First-principles data

| Compound | Symmetry | Case | Theory | Remark | E_surf [J/m^2] | experiment |
|---|---|---|---|---|---|---|
| ScAlN2 | C2/m | (010) surface, 7.6 Å film | GGA-PBE | doubtful: it includes the strain energy of another functional's geometry | 2.7 | - |
| GePb3C3Sn | P3m1 | (11-20) surface, 9.9 Å film | AM05 | doubtful: it includes the strain energy of another functional's geometry | 0.8 | - |
| ZrSnS4 | Imma | (110) surface, 5.1 Å film | GGA-PBE | doubtful: it includes the strain energy of another functional's geometry | 0.3 | - |
| TiMoSi4 | F222 | (110) surface, 6.0 Å film | GGA-PBEsol | doubtful: it includes the strain energy of another functional's geometry | 2.8 | - |
| AlAuTe2(11-20) slab | P3m1, #156 | 8.8 Å slab | PET-OMat-S (machine-learned potential) | - | -0.1 | - |
| stishovite (SiO2) | P42/mnm | (100) surface, 16.9 Å film | revPBE+D3(BJ) | doubtful: it includes the strain energy of another functional's geometry | 1.6 | SiO2 (phase not stated): mean surface energy = 0.307 J/m² (silica) |
| SnFeMn2(100) slab | Ama2, #40 | 4.2 Å slab | GGA-PBEsol | - | 1.7 | - |
| Cu2Pt(001) slab | I4/mmm, #139 | 14.7 Å slab | PET-OMat-S (machine-learned potential) | - | 1.6 | - |